DFT results

| compound | symmetry | case | method | remark | result |
|---|---|---|---|---|---|
| Cd | P63/mmc | cleavage on the (10-10) plane, cut between atomic planes 1.71 Å apart | r2SCAN | - | rigid separation energy (at a rigid opening of 1.05 Å) 0.793 J/m²; rigid separation energy (at a rigid opening of 1.4 Å) 0.981 J/m²; rigid separation energy (at a rigid opening of 1.9 Å) 1.150 J/m²; rigid separation energy (at a rigid opening of 2.6 Å) 1.275 J/m²; rigid separation energy (at a rigid opening of 3.6 Å) 1.347 J/m²; rigid separation energy (rigidly separated, far apart) 1.374 J/m² |
| Ru | P6₃/mmc | brittle cleavage along a (0001) sheet of Ta solutes occupying Ru lattice sites, Ta areal density 15.79 nm⁻², i.e. 1 per 2D primitive cell, uncharged cell, interlayer spacing 2.13 Å at the cut | r2SCAN | may be of another magnetic state | rigid separation energy (at a rigid opening of 0.25 Å) 0.420 J/m²; rigid separation energy (at a rigid opening of 0.45 Å) 1.105 J/m²; rigid separation energy (at a rigid opening of 0.57 Å) 1.566 J/m²; rigid separation energy (at a rigid opening of 0.65 Å) 1.875 J/m²; rigid separation energy (at a rigid opening of 0.9 Å) 2.787 J/m²; rigid separation energy (at a rigid opening of 1.4 Å) 4.158 J/m² |
| Ir | Fm-3m | cleavage through a sheet of Sn on Ir sites in the (111) plane, 3.91 Sn per nm² or 1 per 4 primitive cells of the plane, neutral cell, cut between atomic planes 2.22 Å apart | r2SCAN | - | rigid separation energy (at a rigid opening of 0.25 Å) 0.477 J/m²; rigid separation energy (at a rigid opening of 0.45 Å) 1.166 J/m²; rigid separation energy (at a rigid opening of 0.65 Å) 1.856 J/m²; rigid separation energy (at a rigid opening of 0.9 Å) 2.579 J/m²; rigid separation energy (at a rigid opening of 1.4 Å) 3.509 J/m²; rigid separation energy (at a rigid opening of 2.2 Å) 4.104 J/m² |
| TiN | Fm3̄m | (100) cleavage through a layer of interstitial O, 1 O per 4 primitive 2D cells (2.79 nm⁻²), neutral cell, cleavage plane between layers 2.12 Å apart, both faces expose Ti and N | r2SCAN | - | rigid separation energy (at a rigid opening of 0.25 Å) 0.238 J/m²; rigid separation energy (at a rigid opening of 0.45 Å) 0.582 J/m²; rigid separation energy (at a rigid opening of 0.5 Å) 0.672 J/m²; rigid separation energy (at a rigid opening of 0.65 Å) 0.942 J/m²; rigid separation energy (at a rigid opening of 0.9 Å) 1.346 J/m²; rigid separation energy (at a rigid opening of 1.4 Å) 1.919 J/m² |